Computed values

According to r2SCAN linear response, mean field, Sr2GeTcO6 (space group P4/mmm) has a T_N^MFA (linear response) of 1279 K.

At the r2SCAN linear response, mean field level, chalcopyrite-type CuFeSe2 (transition: Néel) shows a T_N^MFA (linear response) of 981 K.